Simulation summary

Task: estimate the transition-state theory on r2SCAN+rVV10 result for the reaction HfCl4 → HfCl3* + Cl* at a full inhibitor layer of aniline (bound by aniline → aniline*; 3.3 per nm²) on amorphous HfO2 with 6.7 F per nm² (1.19 nm² cell, gas at 10 Pa) (remark: not checked against measurements; from a constrained structure, not a true saddle; one patch of a glass that a learned potential made; the slab has a lower form; the true top may be higher; with estimated vibrations).
Answer: log10 of the attempt frequency for reaction from the adsorbed state in s⁻¹ at 250 °C 11.7

Task: estimate the transition-state theory on r2SCAN+rVV10 result for the reaction MoCl5 → MoCl4* + Cl* at a full inhibitor layer of butylsilane (bound by SiH3(nBu) → SiC4H11* + ½ H2; 4.7 per nm²) on bare W(110) (1.48 nm² cell, gas at 10 Pa) (remark: not checked against measurements; from a constrained structure, not a true saddle; other bonds change too; the adsorbed precursor is ionized, so this holds only at about one per cell; the inhibitors move aside, over an unknown barrier; the top is only an upper limit; the top may be a constrained point on the way into the layer; with estimated vibrations).
Answer: log10 of the attempt frequency for reaction from the adsorbed state in s⁻¹ at 400 °C 12.2 and log10 of the forward rate constant from the adsorbed state (s⁻¹) at 400 °C 4.4

Q: What does transition-state theory on r2SCAN+rVV10 give for the reaction O-[C3H9Si]* + ZrCp(NMe2)3 → O-Zr(C5H5)(NMe2)2* + [C3H9Si]NMe2 (ZrCp(NMe2)3 = (cyclopentadienyl)tris(dimethylamido)zirconium) at a full inhibitor layer of (dimethylamino)trimethylsilane (bound by SiMe3(NMe2) + H* → SiC3H9* + C2H7N; 2.8 per nm²), less one molecule per cell, on a-SiO2 (4.1 OH/nm²) (10 Pa gas pressure, 1.45 nm² cell) (remark: not checked against measurements; a higher saddle may lie on the way; from a constrained structure, not a true saddle; one patch of a glass that a learned potential made; the slab has a lower form; with estimated vibrations)?
A: The log10 of the attempt frequency for reaction from the adsorbed state in s⁻¹ at 250 °C is 11.7 and the log10 of the forward rate constant from the adsorbed state (s⁻¹) at 250 °C is -14.2.

Q: What does transition-state theory on r2SCAN+rVV10 give for the reaction Mo(C6H6)2 → C12H11Mo* + H* (by C-H scission, on the surface's metal atoms) on bare cubic TaN(100), distorted (10 Pa gas pressure, 1.54 nm² cell) (remark: this method missed its lab check on sticking probabilities; a lower, reacted state exists; a structure isn't fully relaxed; the ideal slab's distortion is peculiar to this cell; the saddle may be that of another motion; with estimated vibrations)?
A: The log10 of the attempt frequency for reaction from the adsorbed state in s⁻¹ at 250 °C is 11.9 and the log10 of the forward rate constant from the adsorbed state (s⁻¹) at 250 °C is -5.6.

Task: estimate the transition-state theory on r2SCAN+rVV10 result for the reaction Ru(cymene)(chd) → Ru(chd)* + cymene* (Ru(cymene)(chd) = (1,3-cyclohexadiene)(p-cymene)ruthenium) at a full inhibitor layer of acetylacetone (enol) (bound by Hacac → C5H7O2* + ½ H2; 3.4 per nm²), less one molecule per cell, on TiN (100), bare (10 Pa gas pressure, 1.78 nm² cell) (remark: not checked against measurements; from a constrained structure, not a true saddle; its electronic state is in doubt; with estimated vibrations).
Answer: log10 of the attempt frequency for reaction from the adsorbed state in s⁻¹ at 250 °C 12.6 and log10 of the forward rate constant from the adsorbed state (s⁻¹) at 250 °C -35.7

Task: estimate the transition-state theory on r2SCAN+rVV10 result for the reaction C4H7O* + H2 → C4H8O + H* at a full inhibitor layer of butanoic acid (bound by nPrCOOH → C4H7O* + O* + ½ H2; 3.9 per nm²) on bare Mo(110) (1.54 nm² cell, gas at 10 Pa) (remark: this method missed its lab check on layers' densities and losses; the top comes before the co-reactant splits; with estimated vibrations).
Answer: log10 of the attempt frequency for reaction from the adsorbed state in s⁻¹ at 250 °C 14.1 and log10 of the forward rate constant from the adsorbed state (s⁻¹) at 250 °C 12.4

Task: estimate the transition-state theory on r2SCAN+rVV10 result for the reaction [C2H6N]* + Ru(EtCp)2 → EtCp* + [C2H6N]Ru(EtCp) (Ru(EtCp)2 = bis(ethylcyclopentadienyl)ruthenium) at a full inhibitor layer of (dimethylamino)trimethylsilane (bound by SiMe3(NMe2) → SiC3H9* + C2H6N*; 1.1 per nm²) on Ru(0001) surface covered by a quarter monolayer of oxygen on hcp sites in a (2×2) pattern (10 Pa gas pressure, 1.76 nm² cell) (remark: not checked against measurements; a lower path may exist; a structure isn't fully relaxed; from a constrained structure, not a true saddle; with estimated vibrations).
Answer: log10 of the attempt frequency for reaction from the adsorbed state in s⁻¹ at 250 °C 14.1 and log10 of the forward rate constant from the adsorbed state (s⁻¹) at 250 °C -17.8

Q: What does transition-state theory on r2SCAN+rVV10 give for the reaction Hf(NMe2)4 → Hf(NMe2)3* + NMe2* (Hf(NMe2)4 = tetrakis(dimethylamido)hafnium) at a full inhibitor layer of aniline (bound by aniline → C6H6N* + ½ H2; 3.9 per nm²) on bare Cu(100) (1.01 nm² cell, gas at 10 Pa) (remark: not checked against measurements; a higher saddle may lie on the way; a lower path may exist; an unconfirmed saddle; the inhibitors move aside, over an unknown barrier; with estimated vibrations)?
A: The log10 of the attempt frequency for reaction from the adsorbed state in s⁻¹ at 250 °C is 9.9 and the log10 of the forward rate constant from the adsorbed state (s⁻¹) at 250 °C is -17.3.

Task: estimate the transition-state theory on r2SCAN+rVV10 result for the reaction [C5H7O2]* + MoCl5 → Cl* + [C5H7O2]MoCl4* at a full inhibitor layer of acetylacetone (enol) (bound by Hacac + OH* → C5H7O2* + H2O; 3.6 per nm²), less one molecule per cell, on amorphous Al2O3 with 7.2 OH per nm² (1.11 nm² cell, gas at 10 Pa) (remark: not checked against measurements; an unconfirmed saddle; one patch of a glass that a learned potential made; the slab has a lower form; with estimated vibrations).
Answer: log10 of the attempt frequency for reaction from the adsorbed state in s⁻¹ at 400 °C 12.0 and log10 of the forward rate constant from the adsorbed state (s⁻¹) at 400 °C 0.6